Zr₃TiO (Pm3̄m, No. 221) by PBEsol+DMFT → largest paramagnetic-state d-shell local moment at long times 0.248 μB, largest instantaneous d-shell magnetic moment 1.661 μB, quasiparticle mass enhancement 1.125
Zr₃Ni₂Si₃Ge (Cm, No. 8) by PBEsol+DMFT → largest paramagnetic-state d-shell local moment at long times 0.021 μB, largest instantaneous d-shell magnetic moment 0.979 μB, quasiparticle mass enhancement 1.055
L12 VRh₃ by PBEsol+DMFT → largest paramagnetic-state d-shell local moment at long times 0.105 μB, largest instantaneous d-shell magnetic moment 1.857 μB, quasiparticle mass enhancement 1.198
Ta4CoFe3 (I4/mmm) by PBEsol+DMFT → largest paramagnetic-state d-shell local moment at long times 0.869 μB, largest instantaneous d-shell magnetic moment 1.849 μB, quasiparticle mass enhancement 2.234